Calculated properties

formula; space group; system; method; remark; result
ferroelectric orthorhombic hafnia; -; titanium replacing hafnium complexed with the oxygen vacancy, charge -1, spin 1/2, on the O site with 4 Hf at a mean 2.18 Å, about C1 symmetry, nucleus: Hf with 6 O at 2.04 to 2.21 Å, 3.35 Å from the atom with the most spin; PBEsol on HSE06 geometries; the electron may be partly the host's own; net spin on the atom (in its Voronoi cell) 0.035 electrons
4H-SiC; P63mc; F on C's site next to Sc on Si's site, 4H polytype, charge +1, spin 1/2, on the hexagonal site of C and the quasi-cubic site of Si, about Cs symmetry, nucleus: Si with 4 C at 1.87 to 1.90 Å, 2.92 Å from the atom with the most spin, mean of 2 alike; DD-PBE0 on HSE06 geometries; -; net spin on the atom (in its Voronoi cell) 0.019 electrons
diamond cubic silicon; Fd-3m; gold at a substitutional site complexed with bismuth at a substitutional site, charge -1, spin 1/2, about C1 symmetry, nucleus: Si with 4 Si at 2.36 to 2.37 Å, 5.93 Å from the atom with the most spin; HSE06 hybrid DFT; -; "net spin on the atom (in its Voronoi cell) 0.039 electrons; net s spin on the atom (in its PAW sphere) 0.002 electrons; net p spin on the atom (in its PAW sphere) 0.009 electrons; net d spin on the atom (in its PAW sphere) 0.003 electrons"